Task: estimate the r2SCAN on HSE06 geometries result for a manganese atom occupying a titanium lattice site in tetragonal SrTiO3 [I4/mcm, #140] (-1 charge state, S = 2, near-C1 symmetry) (remark: some of the distortion may be the host's own).
Answer: combined contribution of all manganese atoms to the net spin magnetisation 3.61 electrons, combined contribution of all oxygen atoms to the net spin magnetisation 0.25 electrons, combined contribution of all strontium atoms to the net spin magnetisation 0.00 electrons and combined contribution of all titanium atoms to the net spin magnetisation 0.14 electrons